First-principles data

compound & symmetry & case & functional & remark & result \\
\hline
amorphous InZnO_x (In/Zn = 1/1) & - & Zn atom (neighbours O at 1.92, 1.97, 2.00 and 2.12 Å; H at 1.76 Å; nearest metal Zn at 2.88 Å; 1.76 Å from the defect) at interstitial H (charge 0; as H on metal; nearest metals Zn at 1.8 Å, Zn at 1.8 Å, In at 3.6 Å, In at 3.6 Å and Zn at 3.6 Å) & HSE06 on r2SCAN geometries & a learned potential made the glass; the isotropic part lacks core polarization; this form is never the stable one in HSE06 & isotropic ⁶⁷Zn hyperfine coupling -65.1 MHz; principal ⁶⁷Zn hyperfine value (smallest in size) -54.5 MHz; principal ⁶⁷Zn hyperfine value (middle in size) -58.2 MHz; principal ⁶⁷Zn hyperfine value (largest in size) -82.5 MHz \\
Ti(NH$_{3}$)Cl$_{4}$* → Ti(NH$_{3}$)Cl$_{3}$* + Cl* on N/Ti-terminated TiN(100) & - & - & harmonic transition-state theory on r2SCAN+rVV10//rev-vdW-DF2 & the same calculation in rev-vdW-DF2 missed its lab check on barriers & log10 of the forward rate constant in s⁻¹ (200 °C) 2.2; log10 of the forward rate constant in s⁻¹ (300 °C) 4.0; log10 of the forward rate constant in s⁻¹ (400 °C) 5.3 \\
H interstitial near the SiO$_{2}$–Si(110) interface & - & bonded to 2 Si (charge +1) or 1 Si (charge -1), 3.4 Å into Si from interface 2 & DFT-r2SCAN & one site in one model; a metastable level in HSE06; its depth differs with its charge; the same calculation in HSE06 missed its lab check & transition level above valence band of Si (+1/0) 0.59 eV; transition level above valence band of Si (0/-1) 0.74 eV \\
theta-Al$_{2}$O$_{3}$ & - & vacancy–Ge complex (V$_{Al}$–Ge$_{Al}$), most stable configuration on the diffusion path & DFT-PBEsol & not checked against measurements & relaxation volume (charge -2, Fermi level at the valence band top) 2.2 Å³; relaxation volume (charge -2, Fermi level at the conduction band bottom) -12.2 Å³ \\
wurtzite GaN & - & vacancy–Sn complex (V$_{Ga}$–Sn$_{Ga}$), charge -1, spin 1/2, about C1 symmetry, nucleus: Ga with 4 N at 1.92 to 1.96 Å, 1.92 Å from the atom with the most spin, the lower in isotropic coupling's size of 2 such & r2SCAN on HSE06 geometries & the isotropic part lacks core polarization; in a test radical the isotropic part was over 25% off the all-electron value & isotropic ⁶⁹Ga hyperfine coupling a -103 MHz; axial ⁶⁹Ga hyperfine coupling b (A∥ = a + 2b) 1.20 MHz \\
gaseous IrHCl3⁻ & - & singlet, anion of: trichlorohydridoiridium & ωB97X-D3(BJ) & - & Hirshfeld charge on the Ir atom 0.11 e; Hirshfeld charge on the H atom -0.02 e; least positive Hirshfeld charge on one Cl atom -0.40 e; most positive Hirshfeld charge on one Cl atom -0.28 e \\
gaseous SnH2(OH)2 & - & name: dihydridodihydroxotin & r2SCAN-D4//ωB97X-D3(BJ) & not checked against measurements & vertical ionization energy 10.41 eV; adiabatic ionization energy 9.80 eV; adiabatic electron affinity 0.36 eV; anion vertical detachment energy 1.69 eV \\
*CH$_{3}$NC(CH$_{3}$)O → *CH$_{3}$C(O)NCH$_{2}$ + *H over Ru(0001) & - & - & harmonic transition-state theory on r2SCAN+rVV10//rev-vdW-DF2 & the same calculation in rev-vdW-DF2 missed its lab check on barriers & log10 of the forward rate constant in s⁻¹ (200 °C) 8.4; log10 of the forward rate constant in s⁻¹ (300 °C) 9.2; log10 of the forward rate constant in s⁻¹ (400 °C) 9.7; log10 of the backward rate constant in s⁻¹ (300 °C, per site at unit coverages) 5.5 \\
gas-phase reaction Rh2Cl2(CO)4 → 2 RhCl(CO)2 & - & - & ωB97M-V//PBE0-D3(BJ) & not checked against measurements & dissociation enthalpy at 298 K 247.8 kJ/mol \\
gaseous Rh(OMe)3⁺ & - & doublet, cation of: trimethoxorhodium & ωB97X-D3(BJ) & - & Hirshfeld charge on the Rh atom 0.84 e; least positive Hirshfeld charge on one methoxo ligand 0.05 e; most positive Hirshfeld charge on one methoxo ligand 0.06 e; Hirshfeld spin population on the Rh atom 0.76; lowest Hirshfeld spin population on one methoxo ligand 0.07; highest Hirshfeld spin population on one methoxo ligand 0.10 \\
bare W(110) & - & reaction Mo(cht)(CO)3 → C10H7MoO3* + H* (by C-H scission; Mo(cht)(CO)3 = tricarbonyl(cycloheptatriene)molybdenum) at a full inhibitor layer of (dimethylamino)trimethylsilane (bound by SiMe3(NMe2) → SiC5H14N* + ½ H2; 2.0 per nm²), 1.48 nm² cell, gas at 10 Pa & transition-state theory on rev-vdW-DF2//r2SCAN+rVV10 & not checked against measurements; the inhibitors move aside, over an unknown barrier; with estimated vibrations & Arrhenius activation energy of the reaction from the adsorbed state (250 °C) 1.23 eV; log10 of the rate constant of the reaction from the adsorbed state in s⁻¹ (250 °C) -2.5; log10 of the reverse rate constant in s⁻¹ (250 °C) 4.1; log10 of the reaction probability per collision (250 °C) -16.3 \\
monoclinic (P21/c) ZrO2 with Ti on 6.25% of the cation sites & - & clamped to the polar phase's (111) plane at +3% biaxial strain, in its own lowest orientation, one quasi-random Zr30Ti2O64 cell & DFT (LDA) & not checked against measurements & shortest edge of the pseudocubic cell 4.925 Å; middle edge of the pseudocubic cell 5.087 Å; longest edge of the pseudocubic cell 5.300 Å \\
AuAl$_{2}$ & Fm$\bar{3}$m & N at a vacancy trap on the Au sublattice, N neighboring 4 Al, incl. Au vacancy formation, μ_N from NH$_{3}$ with H$_{2}$ as product, μ_Au from pure Au & DFT-r2SCAN & not checked against measurements & solution energy (without zero-point energy) 2.97 eV; solution energy (with zero-point energy) 2.53 eV \\
the gas-phase dissociative ionization e⁻ + Zr(OiPr) → Zr + OiPr⁺ (rearranged) + 2 e⁻ & - & - & PBE0-D3(BJ)//ωB97X-D3(BJ) & not checked against measurements; an atom's spin-orbit lowering may be too small & thermochemical threshold energy at 0 K 10.47 eV \\
TiSi & Pnma & O trapped at a vacancy of Ti, O next to 1 Si and 2 Ti & DFT-r2SCAN & - & vibrational energy ħω of O in the fixed host (lowest of three modes) 44 meV; vibrational energy ħω of O in the fixed host (middle of three modes) 46 meV; vibrational energy ħω of O in the fixed host (highest of three modes) 54 meV \\
trimethylsilylated α-cristobalite SiO$_{2}$(101) (2.4 OSiMe3/nm², 2.4 OH/nm²) & - & C atom (in a molecule with no bond to the surface; bonded to H and 2 C; one of 3 alike) of intact adsorbed pyridine, adsorption density 0.61 nm⁻² & r2SCAN ΔSCF on r2SCAN+rVV10 geometries & its lab check passed, but had no case like this; one of several forms of this termination & core-level C 1s binding energy (from the vacuum level of the adsorbate-free surface, calibrated to one measured line) 290.48 eV \\